1. GaN (P63mc), Mn on Ga's site at the I2 stacking fault on (0001), charge -1: HSE06 on r2SCAN geometries (remark: not checked against measurements) dopant segregation energy at the site closest to the fault plane, taken from the side of the polar fault with the lower dopant energy, negative values meaning segregation is favored 0.070 eV, dopant segregation energy at the most favorable site near the fault, taken from the side of the polar fault with the lower dopant energy, negative values meaning segregation is favored 0.005 eV
2. gaseous C4HF6 (SMILES F[C]1C(F)C(F)(F)C1(F)F): ωB97M-V//ωB97X-D3(BJ) (remark: not checked against measurements) adiabatic EA 2.69 eV